DFT results

## TlAlSn2F8 in P-1
r²SCAN results
number of electrons in occupied 6s states per Tl atom: 1.9
centre of gravity of the occupied Tl 6s states with respect to the top of the valence band: -2.96 eV
number of electrons in occupied 6p states per Tl atom: 0.4
centre of gravity of the occupied Tl 6p states with respect to the top of the valence band: -3.68 eV
number of electrons in occupied 3p states per Al atom: 0.5
centre of gravity of the occupied Al 3p states with respect to the top of the valence band: -5.38 eV

## rhombohedral NiRhF₆ in R3̄
r2SCAN+U results
Ni magnetic moment: 1.76 Bohr magnetons
Rh magnetic moment: 0.60 Bohr magnetons
F magnetic moment: 0.07 Bohr magnetons

## double perovskite La₂MgPtO₆
r²SCAN results
Pugh ratio (K/G): 2.22
longitudinal sound velocity v_L: 5.66 km s⁻¹
transverse sound velocity: 3.01 km s⁻¹
average speed of sound: 3.36 km s⁻¹
Debye temperature T_D: 431 K
minimum lattice thermal conductivity: 1.2 W/(m·K)

## tetragonal La₂Ni₃RhGa₄ in P4̄m2
r²SCAN results
400–700 nm absorption cross section per volume of a sphere in water in the small-particle limit: 20 μm²/μm³
700–1350 nm absorption cross section per volume of a sphere in water in the small-particle limit: 5.7 μm²/μm³

## monoclinic Hg₂ReBr₈ in C2/m
r2SCAN+rVV10 results
formation energy relative to the convex hull: 16 meV atom⁻¹
cohesive energy: 2.40 eV atom⁻¹
crystal density: 6.07 g/cm³
formation energy per atom including spin-orbit coupling: -0.447 eV atom⁻¹

## Sc4Ag2In5 in P2/m
r²SCAN results
number of electrons in occupied 5p states per In atom: 2.4
normalized first moment of the occupied In 5p projected density of states about E_F: -2.69 eV

## tetragonal Sr₂HfO₄ in I4₁/acd
r²SCAN results
Hf quadrupolar coupling magnitude: 358 MHz
highest ν_NQR(Hf): 76.7 MHz

## Sr2PdZrO6 in P21/c
r²SCAN results
V/N: 12.9 Å³ per atom